First-principles data

crystal	system	method	remark	result
methylated a-SiO2 (SiOCH model) with 2.8 Si-CH3 and 1.4 OH per nm²	reaction O-H* + HfCp2Me2 → O-Hf(C5H5)2Me* + CH4 (HfCp2Me2 = bis(cyclopentadienyl)dimethylhafnium), 1.45 nm² cell	r2SCAN+rVV10	this method missed its lab check on barriers; one patch of a glass that a learned potential made; the slab may have a lower form	activation barrier (from the adsorbed state) 0.41 eV; transition-state energy (relative to the separated reactants) -0.34 eV
H-terminated Ge(100)-(2×1) (one H per dimer atom)	etch step (*Ge)2(*GeH)GeF + HF(g) + NH3(g) → (*Ge)(*GeH)GeF2 + *GeH + NH3(g) (HF breaking the Ge-Ge back bond, with NH3 as the proton's relay), 1.28 nm² cell	HSE06-D3(BJ)//r2SCAN+rVV10	r2SCAN+rVV10 missed its lab check on barriers; a higher saddle may lie on the way; the saddle covers only a later part of the step	activation barrier (from the adsorbed state) 1.65 eV; transition-state energy (relative to the separated reactants) 0.52 eV
Si0.5Ge0.5(100), with OH on each dimer's Si and H on its Ge, on alternate sides of the row	reaction O-H* + SiMe3(NMe2) → O-SiMe3* + HNMe2 (SiMe3(NMe2) = (dimethylamino)trimethylsilane), 1.22 nm² cell	HSE06-D3(BJ)//r2SCAN+rVV10	r2SCAN+rVV10 missed its lab check on barriers; one random arrangement of the alloy	activation barrier (from the adsorbed state) 0.53 eV; transition-state energy (relative to the separated reactants) -0.37 eV
W(110) at a terrace loading of 3.5 Br/nm²	etch step *WBr + *Br → WBr2(g) (the W is an adatom, and takes Br from the terrace), 1.13 nm² cell	r2SCAN+rVV10	not checked against measurements; a higher saddle may lie on the way	activation barrier 0.50 eV; reverse barrier (from the adsorbed products) 0.57 eV
amorphous InGaZnO4 with 6.9 OH per nm²	reaction O-AlCl2* + H2O → O-AlCl(OH)* + HCl (co-reactant's ligand exchange; following O-H* + AlCl3 → O-AlCl2* + HCl; the grafted Al is bonded to one O and one OH of the surface), 1.16 nm² cell	rev-vdW-DF2//r2SCAN+rVV10	r2SCAN+rVV10 missed its lab check on barriers; a higher saddle may lie on the way; one patch of a glass that a learned potential made; the barrier may be largely the molecule's release from another site	activation barrier (from the adsorbed state) 0.85 eV; transition-state energy (relative to the separated reactants) 0.03 eV; reverse barrier (from the adsorbed products) 0.13 eV; overall barrier (largest rise from any state to a later one, desorption included) 1.17 eV
amorphous Si3N4 with 4.3 NH2 and 4.3 NH per nm²	reaction NH2* + HexSH → C6H13S* + NH3 (HexSH = hexanethiol), 1.16 nm² cell	rev-vdW-DF2//r2SCAN+rVV10	r2SCAN+rVV10 missed its lab check on barriers; a higher saddle may lie on the way; its edge-sharing tetrahedra may be unusually reactive; one patch of a glass that a learned potential made; the slab has a lower form	activation barrier (from the adsorbed state) 0.93 eV; transition-state energy (relative to the separated reactants) 0.12 eV
Si(111), with one H on each top Si atom	etch step (*Si)GeHCl2 + HCl(g) → *SiH + GeHCl3(g) (HCl breaking the last Ge-Si back bond), 1.15 nm² cell	RPBE//r2SCAN+rVV10	r2SCAN+rVV10 missed its lab check on barriers	activation barrier (from the adsorbed state) 2.07 eV; transition-state energy (relative to the separated reactants) 2.10 eV; reverse barrier (from the adsorbed products) 2.41 eV
hydroxylated m-ZrO2(-111) (4.5 bridging OH nm⁻²)	reaction O-H* + O-Hf(NEtMe)3* → (O)2Hf(NEtMe)2* + HNEtMe (later ligand exchange; following O-H* + Hf(NEtMe)4 → O-Hf(NEtMe)3* + HNEtMe; the grafted Hf is bonded to two O of the surface), 1.33 nm² cell	r2SCAN+rVV10	this method missed its lab check on barriers	activation barrier 1.15 eV; reverse barrier (from the adsorbed products) 0.28 eV
fluorinated monoclinic HfO2(-111), with 18.3 F per nm²	etch step *HfF5 + *O + HF(g) + HF(g) → *HfF5-F + *O-H + HF(g) (HF splitting its H-F bond over HfF5 and O, with a second HF as the proton's relay), 1.31 nm² cell	HSE06-D3(BJ)//r2SCAN+rVV10	not checked against measurements; other bonds change too; the barrier may be largely the molecule's release from another site; the surface is metastable, as it has a lower form	activation barrier (from the adsorbed state) 1.38 eV; transition-state energy (relative to the separated reactants) -0.01 eV; overall barrier (largest rise from any state to a later one, desorption included) 1.66 eV
bare Mo(110) surface	reaction PhPO3H2 → C6H6O3P* + H* (by O-H scission; PhPO3H2 = phenylphosphonic acid), 1.12 nm² cell	RPBE//r2SCAN+rVV10	r2SCAN+rVV10 missed its lab check on barriers	activation barrier (from the adsorbed state) 0.08 eV; transition-state energy (relative to the separated reactants) -1.35 eV
a-Al2O3 (7.2 OH/nm²)	reaction O-H* + Hf(MeCp)2Me2 → O-Hf(MeCp)Me2* + MeCpH (Hf(MeCp)2Me2 = dimethylbis(methylcyclopentadienyl)hafnium), 2.22 nm² cell	optB88-vdW//r2SCAN+rVV10	r2SCAN+rVV10 missed its lab check on barriers; includes a surface proton's move; one patch of a glass that a learned potential made; the slab has a lower form	activation barrier (from the adsorbed state) 0.79 eV